First-principles data

We ran RPBE on Zr at the coincidence interface of Mo(110) with Si-terminated 3C-SiC(111) (one solute atom per 0.84 nm², matched at 6:5 surface cells, rotated by 19.5°, SiC strained by 2.3% and 0.2%) (remark: the same calculation in r2SCAN missed its lab check; an idealized interface, with no sites tried inside the SiC) and found that its Rice-Wang change in work of separation per solute atom, solute on the Mo fracture surface (negative if embrittling) is -0.09 eV. We ran ωB97X-D3(BJ) on the gas-phase insertion SiHCl3 + GeH2 → GeH3SiCl3 and found that its ΔS_rxn at 298 K and 1 bar is -151.2 J/(mol K) and its vibrational zero-point term in Δ_rH is 11.0 kJ mol⁻¹. We ran PBEsol on HSE06 geometries on an O vacancy with added S (charge +2; 0.7 Å into the amorphous InGaZnO4 from the interface; nearest its centre are S at 0.0 Å, O at 1.7 Å and In at 2.4 Å) in a stack of amorphous Al2O3 on amorphous InGaZnO4 (remark: atoms' shifts narrowly missed their lab check; one small model of the interface; includes a wider rearrangement of the stack; atoms move off their sites) and found that its initial-state Al 2p binding energy shift due to the defect, for a single atom 2.9 Å from the defect centre is 0.51 eV, its initial-state ΔBE(O 1s) due to the defect (single atom, lower ΔBE of 2 site types 3.1 Å from defect center) is -0.10 eV, its initial-state O 1s BE shift due to the defect for the atom with the higher of 2 distinct values 3.1 Å from its center is 0.36 eV, its initial-state ΔBE(O 1s) due to the defect (single atom, lower ΔBE of 2 site types 3.2 Å from defect center) is -0.32 eV, its initial-state O 1s BE shift due to the defect for the atom with the higher of 2 distinct values 3.2 Å from its center is 0.43 eV and its initial-state In 3d binding energy shift due to the defect, for a single atom 3.3 Å from the defect centre is 0.13 eV. When the reaction ScCp3* → ScCp2* + (Cp)* on Sc/Si-terminated ScSi(010) (axes c < a < b) is calculated with harmonic transition-state theory on rev-vdW-DF2 (remark: this method missed its lab check on barriers; only an estimate, as no saddle converged), the log10 of the reverse reaction rate per site in s⁻¹ at unit coverages and 300 °C is 2.8 and the reactive sticking coefficient at 300 °C (log10) is 0.0. When the complex formed by a Sn substitutional and an Au substitutional in c-Si (net magnetization 1 μB (q = 0), 0 μB (q = -1)) is calculated with DD-r2SCAN (remark: such values missed their lab check), the emission bandwidth at 0 K for electron capture by a center of charge 0 is 0.10 eV and the 0 K emission peak width (FWHM) for capture of a VBM hole by the -1 charge state is 0.10 eV. We ran HSE06 on K incorporated on the Ga sublattice in wurtzite GaN (charge -1, spin 1/2, about Cs symmetry, nucleus: Ga with 4 N at 1.94 to 1.95 Å, 3.27 Å from the atom with the most spin) (remark: the isotropic part lacks core polarization) and found that its isotropic hyperfine parameter a(⁶⁹Ga) is -5.43 MHz and its axial hyperfine coupling constant b of ⁶⁹Ga (with A∥ = a + 2b) is 0.54 MHz. When a ferroelectric o-phase (Pca21) Hf0.5Zr0.5O2 (001) layer between two grounded Nb (110) contacts (8 cation planes thick, ordered alloy, bcc Nb strained to fit the film, abrupt single-domain model, polarization counted from cubic fluorite, polarized from bottom to top, with one O moved from the film's outermost layer into the electrode at the top interface, one per 79 Å², neutral cell, planes counted from the interface that the polarization points away from) is calculated with r2SCAN+rVV10 (remark: not checked against measurements), the ΔE_band relative to E_F at cation plane no. 1 (defective − defect-free) is 0.01 eV, the ΔE_band relative to E_F at cation plane no. 2 (defective − defect-free) is 0.00 eV, the ΔE_band relative to E_F at cation plane no. 3 (defective − defect-free) is 0.00 eV, the ΔE_band relative to E_F at cation plane no. 4 (defective − defect-free) is 0.00 eV, the ΔE_band relative to E_F at cation plane no. 5 (defective − defect-free) is -0.01 eV and the ΔE_band relative to E_F at cation plane no. 6 (defective − defect-free) is -0.01 eV. We ran r2SCAN ΔSCF on the complex formed by Ti incorporated on the In sublattice and Mg incorporated on the In sublattice in bixbyite In2O3 (charge 0, on the In site with 6 O at 2.18 Å and the In site with 6 O at 2.13 to 2.23 Å, atom: Ti with 6 O at 1.90 to 2.16 Å, part of the defect) (remark: such values missed their lab check, which had only other elements) and found that its ΔE_B(Ti 2p) relative to Ti_In (q = +1) is -0.39 eV, its Ti 2p initial-state CLS vs. Ti_In (q = +1) is -0.41 eV and its final-state component of the Ti 2p CLS (vs. Ti_In with q = +1) is 0.02 eV.